formula & system & theory & remark & result \\
\hline
wurtzite AlN with Mg on 12.5% of the cation sites and Zr on 12.5% of the cation sites, with the dopants filling adjacent basal planes in turn & stress-free, Al36Mg6Zr6N48 cell, single domain & DFT (r2SCAN) & not checked against measurements & elastic constant C11 332 GPa; elastic constant C12 119 GPa; elastic constant C13 110 GPa; elastic constant C33 316 GPa; elastic constant C44 74 GPa \\
amorphous In-Ga-Zn oxide (In:Ga:Zn = 2:3:1) & O atom (bonded to 4 In; 2.88 Å from the defect) at an O vacancy holding one H (charge +1; as H on metal; the missing O was bonded to 2 In, 1 Ga and 1 Zn; nearest metals Ga at 1.8 Å, In at 2.1 Å, Zn at 2.5 Å, In at 2.5 Å and In at 3.6 Å) & LAK on r²SCAN geometries & such values missed their lab check; a learned potential made the glass & quadrupole coupling C_Q of ¹⁷O -2.11 MHz \\